We ran r2SCAN ΔSCF on r2SCAN+rVV10 geometries on a surface Ti atom (bonded to 5 N, and to I of the adsorbate; 0.1 Å below the adsorbate-free surface's top heavy atom) beside intact adsorbed HI on bare (100) face of TiN (coverage = 0.86/nm2) (remark: its lab check passed, but had no case like this; at best metastable, as a reacted form is lower) and found that its binding energy offset of the titanium 2p3/2 photoemission peak from the substrate's own peak is 0.06 eV, its Ti 2p3/2 XPS shift due to initial-state effects, measured from the substrate's own peak is 0.13 eV and its final-state term of ΔE_B(Ti 2p3/2) relative to the substrate peak is -0.07 eV.